* intermetallic Mg3CdCu2 (P4/mmm): PET-OMAD-S (machine-learned potential) K0 61 GPa
* intermetallic TiNbAl (P6_3/mmc): HSE06 K0 152 GPa
* Rb6OTe2 (Fm-3m): MACE-MPA-0 (machine-learned potential) K0 11 GPa
* intermetallic Ba4MgZn (P4/mmm): HSE06 K0 13 GPa
* La2LiCuSi2 (lanthanum lithium copper silicide) (P-6m2): MACE-MPA-0 (machine-learned potential) K0 56 GPa
* Cd3Zn3S2Te4 (P3m1): PBEsol K0 49 GPa
* Ag2SnCl6 (R-3): PBEsol K0 9 GPa
* intermetallic CrCo5 (Cmmm): PET-OMat-S (machine-learned potential) K0 139 GPa
* AgCuHgGeTe4 (I-4): PET-OMat-S (machine-learned potential) K0 42 GPa
* SnPb3Ge2Si2 (C2): PET-OMAD-S (machine-learned potential) K0 46 GPa
* Cu2Ir (Cmcm): MACE-MPA-0 (machine-learned potential) K0 177 GPa
* LaAlTa2O8 (lanthanum aluminum tantalum oxide) (P2/m): PBEsol K0 178 GPa